Simulation summary

A free-standing 1.09 nm thick (110) film of cubic Ir in #225 (8 layers of atoms, upper face decorated with ordered fluorine adatoms (9.5 nm⁻²), J ∥ [11̄0], T = 300 K) was studied in r2SCAN (remark: not checked against measurements; magnetic here, unlike the bulk, perhaps spuriously; functionals differ widely on its moments; for the clean film: a lower magnetic state may have been missed), where its ratio to the clean film's ballistic conductance (along the same crystal direction) equals 0.826.